Computed values

formula & system & theory & remark & result \\
\hline
non-crystalline Al₂O₃ layer over a non-crystalline SiO₂ underlayer & O atom (bonded to 3 Al at 1.74 to 1.85 Å; 4.5 Å from the defect's centre; 5.3 Å into the amorphous Al2O3 from the interface) at an O vacancy (charge 0; 3.7 Å into the amorphous Al2O3 from the interface) in a stack & PBEsol ΔSCF on HSE06 geometries & atoms' shifts narrowly missed their lab check; one small model of the interface & O 1s binding energy shift relative to the average inside the defect-free amorphous Al₂O₃ -0.17 eV; initial-state (IS) core-level shift ΔE_IS of O 1s, with the mean binding energy inside the defect-free amorphous Al₂O₃ taken as zero -0.22 eV; final-state contribution to the O 1s core-level shift relative to the mean line inside defect-free amorphous Al₂O₃ 0.05 eV \\
amorphous oxide of In and Zn in the atomic ratio 2:1 & O atom (neighbours Zn at 1.90 Å (which has 5 O), In at 2.09 Å (5 O), In at 2.13 Å (6 O), In at 2.25 Å (6 O)), no defects, quench #6 & LAK ΔSCF on r2SCAN geometries & not checked against measurements; a learned potential made the glass & O 1s core-level binding energy shift relative to the O average in the defect-free film -0.16 eV \\
W(001)/o-Hf₀.₅Zr₀.₅O₂/W(001) capacitor & O atom (bonded to 1 Hf at 2.04 Å and 2 Zr at 2.15 to 2.16 Å; 3.3 Å from the defect's centre; 3.6 Å into the orthorhombic Hf0.5Zr0.5O2 from the electrode's outer plane that the polarization points towards) at an O vacancy (2.0 Å into the orthorhombic Hf0.5Zr0.5O2 from the electrode's outer plane that the polarization points towards) in a stack & r2SCAN ΔSCF & atoms' shifts narrowly missed their lab check; one small model of the interface; the shift's zero is unsure by a few tenths of an eV & ΔBE O 1s vs. the mean reference line at 3 to 5.5 Å from the metal in pristine o-Hf₀.₅Zr₀.₅O₂ -0.34 eV \\
SiO₂/Si(110) & O atom (bonded to 2 Si at 1.61 to 1.65 Å with an angle of 152°; 3.4 Å from the defect's centre; 0.4 Å into the amorphous SiO2 from the interface) at interstitial O (charge 0; 0.7 Å into the Si from the interface) in a stack & PBEsol ΔSCF on HSE06 geometries & atoms' shifts narrowly missed their lab check; one small model of the interface & O 1s chemical shift relative to the same atom in the absence of the defect -0.05 eV; initial-state component of the O 1s CLS vs. the same atom in the defect-free cell -0.06 eV; final-state (screening) contribution to the O 1s binding energy shift relative to the same atom in the defect-free structure 0.01 eV \\
amorphous In-Ga-Zn oxide (In:Ga:Zn = 1:4:1) & O atom (neighbours Ga at 1.85 Å (which has 4 O), Ga at 1.92 Å (5 O), Ga at 2.09 Å (5 O); 3.06 Å from the defect) at an O vacancy holding one H (charge +1; as H on metal; the missing O was bonded to 1 In, 1 Ga and 1 Zn; nearest metals Ga at 1.9 Å, In at 2.2 Å, Zn at 2.2 Å, Ga at 3.4 Å and Ga at 3.6 Å) & r2SCAN ΔSCF & not checked against measurements; a learned potential made the glass; without the cell's charged background, about 0.2 eV higher per unit of positive charge & O 1s core-level binding energy shift relative to the O average in the defect-free film 0.26 eV \\
hydroxylated β-Ga2O3(010), with 5.8 terminal OH and 5.8 bridging OH per nm² & O atom (in C2H6GaO; bonded to H and Ga, and to Ga of the surface; accepting an H bond from O) of the adsorbed product of the step O-GaEt2* + H2O → O-GaEt(OH)* + C2H6 (earlier: GaEt3 binds at O-H and loses Et as C2H6), coverage 0.73 per nm² & r2SCAN ΔSCF on r2SCAN+rVV10 geometries & not checked against measurements; the product may have lower forms & E_B(O 1s) − E_B(O 1s of O bonded to 2 H in gas-phase H₂O) -2.65 eV; ΔBE_initial(O 1s) vs. O bonded to 2 H in H₂O(g) 0.48 eV; final-state relaxation contribution to the O 1s chemical shift from oxygen bonded to 2 hydrogen atoms in the free H₂O molecule -3.13 eV \\
a-InGaZnO (In:Ga:Zn = 3:2:1) & O atom (neighbours Ga at 1.85 Å (which has 4 O), Zn at 1.94 Å (4 O), In at 2.24 Å (5 O); 2.51 Å from the defect) at an O vacancy with one H 2.8 Å away (charge -1; as H on metal; the missing O was bonded to 4 In; the metals nearest to the vacant site are In at 1.7 Å, In at 2.0 Å, In at 2.2 Å, In at 2.4 Å and Ga at 3.4 Å) & LAK ΔSCF on r2SCAN geometries & not checked against measurements; a learned potential made the glass; it may ionize in a larger cell; metals trap two of the electrons, and in HSE06 such forms are almost never as stable as charge +1; without the cell's charged background, about 0.2 eV higher per unit of positive charge & O 1s core-level binding energy shift relative to the O average in the defect-free film -0.46 eV \\
a-InGaZnO (In:Ga:Zn = 2:1:1) & O atom (neighbours Zn at 1.93 Å (which has 4 O), In at 2.09 Å (6 O), In at 2.13 Å (5 O); 2.51 Å from the defect) at an O vacancy with one H 2.6 Å away (charge -1; as H on metal; the missing O was bonded to 2 In and 2 Zn; the metals nearest to the vacant site are Zn at 1.6 Å, In at 1.9 Å, In at 2.1 Å, Zn at 2.5 Å and Zn at 3.5 Å) & LAK ΔSCF on r2SCAN geometries & not checked against measurements; a learned potential made the glass; metals trap two of the electrons, and in HSE06 such forms are almost never as stable as charge +1; without the cell's charged background, about 0.2 eV higher per unit of positive charge & O 1s core-level binding energy shift relative to the O average in the defect-free film -0.65 eV \\